| crystal | symmetry | method | result |
|---|---|---|---|
| nickel dichromate | No. 14 | r2SCAN+U | modulus of rigidity (G) 24 GPa; Young modulus 52 GPa |
| C₃Nb₂Ti | No. 139 | r2SCAN | E_f -0.78 eV/atom |